Calculated properties

Formula & Case & Method & Remark & Result \\
\hline
gaseous Si(SH)2 & name: bis(sulfanyl)silicon & CCSD(T)//ωB97X-D3(BJ) & not checked against measurements & vertical ionization energy 9.09 eV; adiabatic ionization energy 8.72 eV; vertical electron affinity 0.38 eV; adiabatic electron affinity 0.72 eV; anion vertical detachment energy 1.31 eV \\
gaseous SiH3(CF3) & name: (trifluoromethyl)silane & B2GP-PLYP-D3(BJ)//ωB97X-D3(BJ) & not checked against measurements & vertical ionization energy 12.30 eV \\
gaseous SiH3Cl & name: chlorosilane & CCSD(T)//ωB97X-D3(BJ) & - & vertical ionization energy 11.76 eV; adiabatic ionization energy 11.32 eV \\
gaseous InCl2(OSiH3) & name: dichloro(siloxo)indium & r2SCAN-D4//ωB97X-D3(BJ) & not checked against measurements & vertical ionization energy 10.42 eV; vertical electron affinity 1.16 eV; adiabatic electron affinity 2.52 eV; anion vertical detachment energy 3.52 eV \\
gaseous ZrOI2 & name: diiodooxozirconium & CCSD(T)//ωB97X-D3(BJ) & not checked against measurements & vertical ionization energy 9.84 eV; adiabatic ionization energy 9.25 eV; adiabatic electron affinity 2.30 eV \\
gaseous WOI2 & name: diiodooxotungsten & r2SCAN-D4//ωB97X-D3(BJ) & not checked against measurements & vertical ionization energy 8.08 eV; adiabatic ionization energy 8.04 eV; adiabatic electron affinity 1.91 eV \\
gaseous Ta(NMe2)3 & name: tris(dimethylamido)tantalum & PBE0-D3(BJ)//ωB97X-D3(BJ) & not checked against measurements & vertical ionization energy 4.87 eV; adiabatic ionization energy 4.81 eV \\
gaseous SiMeF & name: fluoro(methyl)silicon & B2GP-PLYP-D3(BJ)//ωB97X-D3(BJ) & not checked against measurements & vertical ionization energy 9.01 eV; adiabatic ionization energy 8.69 eV; vertical electron affinity 0.23 eV; anion vertical detachment energy 0.46 eV \\
gaseous SbCl2Br & name: bromodichloroantimony & B2GP-PLYP-D3(BJ)//ωB97X-D3(BJ) & not checked against measurements & vertical ionization energy 10.29 eV; adiabatic ionization energy 10.05 eV; vertical electron affinity 0.48 eV; adiabatic electron affinity 1.91 eV; anion vertical detachment energy 3.58 eV \\
gaseous SeH(tBu) & name: (tert-butyl)hydridoselenium & CCSD(T)//ωB97X-D3(BJ) & - & vertical ionization energy 8.66 eV \\
gaseous Ta(O)Me3 & name: trimethyloxotantalum & ωB97M-V//ωB97X-D3(BJ) & not checked against measurements & vertical ionization energy 10.34 eV; adiabatic ionization energy 9.62 eV; adiabatic electron affinity 0.24 eV; anion vertical detachment energy 0.89 eV \\
gaseous GaH(OiPr) & name: hydrido(isopropoxo)gallium & B2GP-PLYP-D3(BJ)//ωB97X-D3(BJ) & not checked against measurements & vertical ionization energy 7.74 eV; adiabatic ionization energy 6.75 eV; vertical electron affinity 0.89 eV; adiabatic electron affinity 1.49 eV; anion vertical detachment energy 1.90 eV \\